Computed values

crystal  space group  system  method  remark  smallest-magnitude principal value of the ³³S hyperfine tensor [MHz]  intermediate-magnitude principal value of the ³³S hyperfine tensor [MHz]  sulfur-33 hyperfine interaction principal value of greatest magnitude [MHz]
alpha-quartz SiO2  P3221  S on O's site next to interstitial O, charge +1, spin 1/2, about C1 symmetry, nucleus: S with 1 O at 1.57 Å and 1 Si at 2.17 Å, part of the defect and with the most spin  HSE  the isotropic part lacks core polarization  -54.1  -60.5  172